Ge1 Mn5 (P2$_{1}$/m) | r2SCAN | magnetic moment: 0.57 Bohr magnetons per atom
In16 O48 Sb1 Sc15 (R3), spin polarization neglected | r2SCANh | crystallographic density D$_{x}$: 5.78 g cm⁻³
Sn1 Ti6 Zn1 (Pm$\bar{3}$), (111)-oriented surface | r2SCAN | surface formation energy: 1.81 J/m²
Bi1 Cs1 S4 Si1 (P2$_{1}$/c) | r2SCAN | magnetic moment: 0.00 Bohr magnetons per atom
Ni15 O16 (R$\bar{3}$m), (10$\bar{1}$4)-oriented surface | BEEF-vdW, on RPBE's structures | ΔE$_{ads}$ of H* (DFT, BEEF-vdW): -0.71 eV | ΔE$_{ads}$ of O* (DFT, BEEF-vdW): 1.25 eV | hydrogen adsorption energy minus oxygen adsorption energy with the BEEF-vdW functional: -1.95 eV
Li1 Sb1 Sc1 (P4/nmm), (001)-oriented surface | r2SCAN+rVV10 | surface formation energy: 0.38 J/m²
N1 Pt2 Zr4 (Fd$\bar{3}$m), (110)-oriented surface | r2SCAN | surface formation energy: 2.18 J/m²
ordered Hg$_{0.25}$Zn$_{0.75}$Se (Pmn2$_{1}$), $\mathrm{Li_{Zn}}$ | a hydrogen-like model (on r2SCAN+rVV10's band mass) (remark: a hydrogen-like estimate) | acceptor level above the VBM: 0.06 eV | depth of the defect's deepest level from the nearer band edge: 0.06 eV